First-principles data

Formula; Space group; Theory; Result
ZrCuSi; P4/nmm; DFT (r2SCAN); "Zr-4d N(EF) per eV per Zr atom 0.70; Cu-3d N(EF) per eV per Cu atom 0.092; Si-3p N(EF) per eV per Si atom 0.13"
Au3InSn2; No. 139; DFT (r2SCAN); "Au-5d N(EF) per eV per Au atom 0.083; In-5s N(EF) per eV per In atom 0.14; In-5p N(EF) per eV per In atom 0.45; Sn-5s N(EF) per eV per Sn atom 0.072; Sn-5p N(EF) per eV per Sn atom 0.61"
B2GeMn5; No. 140; DFT (r2SCAN); "Mn-3d N(EF) per eV per Mn atom 0.76; Ge-4s N(EF) per eV per Ge atom 0.019; Ge-4p N(EF) per eV per Ge atom 0.23; B-2p N(EF) per eV per B atom 0.11"
Bi2Pd5; No. 66; DFT (r2SCAN); "Pd-4d N(EF) per eV per Pd atom 0.38; Bi-6s N(EF) per eV per Bi atom 0.069; Bi-6p N(EF) per eV per Bi atom 0.51"
Cs2ZnV3F12; R-3m; r2SCAN+U; "Zn-3d N(EF) per eV per Zn atom 0.001; V-3d N(EF) per eV per V atom 1.40; F-2p N(EF) per eV per F atom 0.041"
As3GeMn4; No. 25; DFT (r2SCAN); "Mn-3d N(EF) per eV per Mn atom 0.43; Ge-4s N(EF) per eV per Ge atom 0.062; Ge-4p N(EF) per eV per Ge atom 0.26; As-4s N(EF) per eV per As atom 0.030; As-4p N(EF) per eV per As atom 0.29"
AlAuIn; No. 129; DFT (r2SCAN); "Au-5d N(EF) per eV per Au atom 0.051; In-5s N(EF) per eV per In atom 0.051; In-5p N(EF) per eV per In atom 0.32; Al-3p N(EF) per eV per Al atom 0.28"
Au2Ge2Mg2Sr; No. 166; DFT (r2SCAN); "Sr-4d N(EF) per eV per Sr atom 0.45; Au-5d N(EF) per eV per Au atom 0.072; Ge-4s N(EF) per eV per Ge atom 0.019; Ge-4p N(EF) per eV per Ge atom 0.41"
B12BaSc; No. 225; DFT (r2SCAN); "Ba-5d N(EF) per eV per Ba atom 0.075; Sc-3d N(EF) per eV per Sc atom 0.90; B-2p N(EF) per eV per B atom 0.034"
CoFeScZr; No. 99; DFT (r2SCAN); "Sc-3d N(EF) per eV per Sc atom 0.27; Zr-4d N(EF) per eV per Zr atom 0.24; Fe-3d N(EF) per eV per Fe atom 0.61; Co-3d N(EF) per eV per Co atom 0.12"
NbVW6; No. 123; DFT (r2SCAN); "Nb-4d N(EF) per eV per Nb atom 0.26; V-3d N(EF) per eV per V atom 0.42; W-5d N(EF) per eV per W atom 0.29"
Nb2FeGe2; C2/m; DFT (r2SCAN); "Nb-4d N(EF) per eV per Nb atom 0.56; Fe-3d N(EF) per eV per Fe atom 0.75; Ge-4s N(EF) per eV per Ge atom 0.008; Ge-4p N(EF) per eV per Ge atom 0.066"